| Crystal | Symmetry | Case | Functional | Remark | (+1/-1) transition level above the valence band [eV] | (+1/-1) transition level below the conduction band [eV] |
|---|---|---|---|---|---|---|
| Cd1 Hg2 Mg1 Te4 | I-42m | Li replacing Hg | HSE06 | further charges may be stable | 0.11 | 1.00 |